Computed values

We ran HSE06 hybrid DFT on orthorhombic KFeF3 (potassium iron(II) fluoride) (Cmmm, orthorhombic) and found that its computed direct gap Eg^dir is 3.87 eV.
We ran HSE06 hybrid DFT on rhombohedral Na3MnIn3Br8 (R-3m, rhombohedral) and found that its computed direct gap Eg^dir is 3.13 eV.